| crystal | symmetry | case | method | remark | result |
|---|---|---|---|---|---|
| B1 potassium hydride | - | substitutional Na impurity at the K site, sublattice concentration 1/16 | r²SCAN+D3(BJ) | - | theoretical widest gap near the Fermi level 3.612 eV; theoretical gap between filled and empty levels 3.612 eV |
| Sc₇Ge₂Te₂ | #44 | - | PET-OMat-S (machine-learned potential) | - | volume 23 Å³/atom |
| BaMg | #51 | - | BEEF-vdW | - | density of states within about 0.4 eV of the Fermi level 1.010 states/eV per atom |
| TiWMn4 | F-43m | Mg substituting for Ti, 1 in 4 | r²SCAN | - | lattice constant a 6.647 Å; mean distance from the doped site to its 16 nearest neighbours 2.779 Å; change in volume per atom 0.056 % |
| FeCo₄Ni | #156 | - | GGA-PBEsol | - | elastic constant C13 114.9 GPa; elastic constant C33 400.8 GPa; elastic constant C44 70.77 GPa; largest spin moment on one atom 2.172 μB; Poisson's ratio (Hill average) 0.325; longitudinal speed of sound in a polycrystal 5.992 km/s |
| LiFeSnPbO6 | R3 | - | r²SCAN | doubtful: the run may have ended in a false, metastable or unconverged electronic or spin state | magnetic moment 0.1 μB/atom |
| Pd₂Ge | #157 | substitutional Pt impurity at the Ge site (site 2 of 2), sublattice concentration 1/9 | MS1 | doubtful: it includes the strain energy of another functional's geometry | substitution energy 2.5 eV |
| YCuIn(10-10) surface | #189 | 12.9 Å thick film | HISS | doubtful: it includes the strain energy of another functional's geometry | surface energy 1.5 J/m2 |
| Ca2ZnGa6 | C2/m | - | GGA-PBEsol | - | density of states within about 0.4 eV of the Fermi level 0.333 states/eV per atom |
| ZrNbSn₂S₈ | #6 | substitutional Bi impurity at the Sn site (site 2 of 2), sublattice concentration 1/8 | rev-vdW-DF2 | - | density of states within about 0.4 eV of the Fermi level 0.208 states/eV per atom |
| Fe₂CoPt₃ | #123 | - | HSE12s | - | density of states within about 0.4 eV of the Fermi level 0.343 states/eV per atom; spin polarisation near the Fermi level -36.95 %; largest spin moment on one atom 3.542 μB |
| MoNiAu₂ | #99 | - | PET-OMat-S (machine-learned potential) | - | lowest optical phonon at the zone centre (negative if imaginary) 54.54 cm⁻¹ |
| Y2NbFeSi2 | P-4m2 | Ru substituting for Fe, 1 in 4 | DFT-LDA | doubtful: it includes the strain energy of another functional's geometry | substitution energy -0.7 eV |
| La₄RhO₇ | #12 | neutral H at an interstitial site, 36-atom supercell, referenced to the pure elements | GGA-PBEsol | - | formation energy -0.7 eV |
| K3NbSe2Te2 | Fmm2 | (110) surface, 8.1 Å film | r²SCAN | - | ionization potential 5.4 eV |
| VTaO₄ | #13 | neutral vacancy on the O sublattice (next to 1 Ta and 2 V), 24 atoms/cell | TPSSh | doubtful | theoretical widest gap near the Fermi level 0.867 eV |